{"compound": "dissociative electron capture by SO to give S + O⁻ in the gas phase", "method": "B2GP-PLYP-D3(BJ)//ωB97X-D3(BJ)", "remark": "not checked against measurements", "0 K thermochemical threshold energy [eV]": 3.91}
{"compound": "dissociative ionization of gaseous NiOF into NiO + F⁺ + 2 e⁻ by electron impact", "method": "CCSD(T)//ωB97X-D3(BJ)", "remark": "not checked against measurements; some of this molecule's thresholds have a large triples correction", "0 K thermochemical threshold energy [eV]": 21.89}
{"compound": "gas-phase dissociative ionization e⁻ + Si(CH2Ph)F3 → Si(CH2Ph)F2 + F⁺ + 2 e⁻", "method": "ωB97M-V//ωB97X-D3(BJ)", "remark": "not checked against measurements", "0 K thermochemical threshold energy [eV]": 24.46}
{"compound": "dissociative electron capture by gaseous SiF3Cl to give SiF3 + Cl⁻", "method": "ωB97M-V//ωB97X-D3(BJ)", "remark": "not checked against measurements", "0 K thermochemical threshold energy [eV]": 1.52}
{"compound": "electron-impact cracking of YBr2(NH2) gas to YBr2⁺ + NH2 + 2e⁻", "method": "r2SCAN-D4//ωB97X-D3(BJ)", "remark": "not checked against measurements", "0 K thermochemical threshold energy [eV]": 10.69}
{"compound": "gas-phase dissociative ionization e⁻ + AsH2(OSiMe3) → AsH2 + OSiMe3⁺ (rearranged) + 2 e⁻", "method": "ωB97M-V//ωB97X-D3(BJ)", "remark": "not checked against measurements", "0 K thermochemical threshold energy [eV]": 9.35}
{"compound": "the gas-phase dissociative ionization e⁻ + TeOCl → TeCl + O⁺ + 2 e⁻", "method": "CCSD(T)//ωB97X-D3(BJ)", "remark": "not checked against measurements", "0 K thermochemical threshold energy [eV]": 17.13}
{"compound": "gas-phase ion-pair formation e⁻ + AlMe2(NiPr2) → AlMe2⁻ + NiPr2⁺ (rearranged) + e⁻", "method": "ωB97M-V//ωB97X-D3(BJ)", "remark": "not checked against measurements", "0 K thermochemical threshold energy [eV]": 8.24}
{"compound": "the gas-phase ion-pair formation e⁻ + IrH(PF3)3 → IrH(PF3)2⁺ + PF3⁻ + e⁻", "method": "r2SCAN-D4//ωB97X-D3(BJ)", "remark": "not checked against measurements", "0 K thermochemical threshold energy [eV]": 10.47}
{"compound": "gas-phase ion-pair formation e⁻ + SnMeCl3 → SnCl3⁻ + CH3⁺ + e⁻", "method": "r2SCAN-D4//ωB97X-D3(BJ)", "remark": "not checked against measurements", "0 K thermochemical threshold energy [eV]": 8.78}
{"compound": "fragmentation of an isolated Ti(SiCl3)Cl3 molecule into TiCl3⁻ and SiCl3 upon electron attachment", "method": "r2SCAN-D4//ωB97X-D3(BJ)", "remark": "not checked against measurements", "0 K thermochemical threshold energy [eV]": -0.05}
{"compound": "gas-phase dissociative electron attachment e⁻ + MgH(NHMe) → Mg(NHMe)⁻ + H", "method": "ωB97M-V//ωB97X-D3(BJ)", "remark": "not checked against measurements", "0 K thermochemical threshold energy [eV]": 1.97}